First-principles data

optPBE-vdW gives a thin film exposing the (001) face of Ir$_2$In$_5$ (thickness t ≈ 11 Å) a density of states N(E) averaged over approximately E$_F$ ± 0.2 eV of 0.405 states/eV per atom.

r2SCAN+SOC gives a (001) slab of La$_5$RuTe$_4$ (I4/m, no. 87) (9.6 Å thick film) a density of states N(E) averaged over approximately E$_F$ ± 0.2 eV of 0.649 states/eV per atom.

HSE06 hybrid DFT gives a thin film exposing the (101) face of Ti$_5$Sb$_3$ (thickness ~7 Å, Hf replacing the outermost Ti atoms) a density of states N(E) averaged over approximately E$_F$ ± 0.2 eV of 0.466 states/eV per atom.

HSEsol gives a (11$\bar{2}$0) slab of Pt$_2$AuCu (P6$_3$/mmc, no. 194) (6.9 Å thick film) (remark: doubtful) a density of states N(E) averaged over approximately E$_F$ ± 0.2 eV of 0.276 states/eV per atom.

HSE12s predicts that the (110) surface of Rh2ZnGe (Fm-3m) (8.4 Å film) has a density of states N(E) averaged over approximately E$_F$ ± 0.2 eV of 0.348 states/eV per atom.

vdW-DF3-opt2 gives Ca5Ga (P4/mmm) a density of states N(E) averaged over approximately E$_F$ ± 0.2 eV of 1.004 states/eV per atom.

HSE06 hybrid DFT predicts that a (001) slab of TaNb$_2$Ge$_6$ (C222, no. 21) (6.7 Å thick film) has a density of states N(E) averaged over approximately E$_F$ ± 0.2 eV of 0.666 states/eV per atom.

optB88-vdW predicts that a (010) slab of SrLaIr$_2$Ge$_4$ (Amm2, no. 38) (4.4 Å thick film) has a density of states N(E) averaged over approximately E$_F$ ± 0.2 eV of 0.552 states/eV per atom.

r2SCAN+D3(BJ)-ATM predicts that a (001) slab of Ti$_5$VGa$_6$ (Immm, no. 71) (5.8 Å thick film) has a density of states N(E) averaged over approximately E$_F$ ± 0.2 eV of 0.987 states/eV per atom.

r2SCAN+SOC predicts that a (0001) slab of WCuAl (P3$_1$12, no. 151) (10.6 Å thick film) has a density of states N(E) averaged over approximately E$_F$ ± 0.2 eV of 0.638 states/eV per atom.

HISS gives the (100) surface of V3Cu (Cmmm) (9.2 Å film) a density of states N(E) averaged over approximately E$_F$ ± 0.2 eV of 0.479 states/eV per atom.

DFT-LDA predicts that Ge$_2$Te$_2$S (Cmc2$_1$, no. 36) has a density of states N(E) averaged over approximately E$_F$ ± 0.2 eV of 0.403 states/eV per atom.

r2SCAN meta-GGA gives a thin film exposing the (110) face of MnFe$_2$PdNi$_2$ (thickness ~7 Å, Re replacing the outermost Mn atoms) (remark: doubtful) a density of states N(E) averaged over approximately E$_F$ ± 0.2 eV of 0.835 states/eV per atom, a spin polarisation in the vicinity of the Fermi level of -45.53 % and a largest atomic spin magnetic moment of 3.486 Bohr magnetons.

HISS gives a (100) slab of Fe$_3$Ir (Pmmn, no. 59) (8.0 Å thick film) a density of states N(E) averaged over approximately E$_F$ ± 0.2 eV of 0.224 states/eV per atom, a spin polarisation in the vicinity of the Fermi level of -23.12 % and a largest atomic spin magnetic moment of 3.340 Bohr magnetons.

GGA-PBEsol predicts that a (100) slab of NbRh (Pmma, no. 51) (6.8 Å thick film) has a density of states N(E) averaged over approximately E$_F$ ± 0.2 eV of 1.182 states/eV per atom.

HSE06 hybrid DFT predicts that a (100) slab of Mg$_2$HfGa$_5$ (I4/mmm, no. 139) (8.0 Å thick film) has a density of states N(E) averaged over approximately E$_F$ ± 0.2 eV of 0.406 states/eV per atom.